Simulation summary

Calculations on Pu2Pd2In [P4/mbm] with r2SCAN-L (remark: not the ground state) yield a density of states within about 0.2 eV of the Fermi level of 1.556 states/eV per atom, a spin polarisation near the Fermi level of 61.01 % and a largest spin moment on one atom of 5.114 μB. Calculations on WV2S2Se4 [P3m1] with DFT-PBEsol yield a density of states within about 0.2 eV of the Fermi level of 0.325 states/eV per atom, a spin polarisation near the Fermi level of -5.96 % and a largest spin moment on one atom of 0.750 μB.